Calculations on the band of the bend of CH bonded to two C and Hf (the 6th highest in wavenumber of 6 such; 6 modes per cell) at the reacting site after the step O-H* + HfCp2Cl2 → O-Hf(C5H5)2Cl* + HCl on OH-terminated α-cristobalite SiO2(101) with 4.9 single Si-OH groups per nm² (1.6 nm² supercell) with DFT (PBEsol) (remark: not checked against measurements; the product may have lower forms; rough, from few k-points) yield an IIR per cell (in-plane, x + y) of 400 km/mol.